1. ordered Mg0.5Zn0.5O (space group #115), (001) in-plane biaxial strain of -3%: rigid-ion Morse (force field) strain energy 5.603 meV per atom, average of the two in-plane principal stresses (tension taken as positive) -2.705 GPa
2. lanthanum indium bismuth telluride (LaIn2BiTe4) (space group #10), (001) in-plane biaxial strain of +3.6%: LDA strain energy 11.30 meV per atom, average of the two in-plane principal stresses (tension taken as positive) 1.490 GPa
3. V-Ag compound VAg4 (space group #69): HSE06 (remark: doubtful: a missing or small moment may come from starting with too little spin, or none) electronic density of states near the Fermi level (within about 0.4 eV) 0.555 states/eV per atom
4. Ni3Ag (space group Pmm2): PBEsol electronic density of states near the Fermi level (within about 0.4 eV) 1.496 states/eV per atom, spin polarization around the Fermi energy -58.61 %, highest phonon frequency at q = 0 for the cell used in the calculation 308.3 cm^-1, largest on-site spin moment 0.571 μB
5. Ru-Ni compound RuNi4 (space group #166): MACE-MPA-0 (machine-learned potential) ΔEf 0.11 eV/atom
6. Hf2ZrS2Se4 (space group #12), (001) in-plane biaxial strain of -1%: r2SCAN+D3(BJ) longest center-to-vertex distance in the Hf coordination polyhedron 2.667 Å, ε⊥ (normal to the (001) plane) 0.715 %
7. barium iridium rhodium oxide (BaIrRhO6) (space group #149), +1% strain applied along the [0001] axis: LDA volume per atom 14.3 Å³/atom
8. lithium beryllium zinc antimonide (Li2BeZnSb2) (space group #115): SOGGA (remark: doubtful) effective mass of electrons 0.29 mₑ